DFT results

[LDA] Sr4Br7Cl in P-43m (remark: doubtful: it includes the strain energy of another functional's geometry): energy relative to the composition-weighted average of SrCl2 and SrBr2 in their Fm-3m forms = 6.747 meV/atom